DFT results

Formula & Case & Theory & Remark & Interatomic potential energy U(r) at r = 0.6 Å [eV] & Interatomic potential energy U(r) at r = 0.7 Å [eV] & Interatomic potential energy U(r) at r = 0.8 Å [eV] & Interatomic potential energy U(r) at r = 0.9 Å [eV] & Interatomic potential energy U(r) at r = 1 Å [eV] & Interatomic potential energy U(r) at r = 1.1 Å [eV] \\
\hline
free pair of neutral scandium and rhodium atoms & lowest electronic state found, relative to the separate atoms & scalar-relativistic ωB97M-V & not checked against measurements & 930.0 & 529.7 & 300.4 & 174.7 & 103.6 & 61.48 \\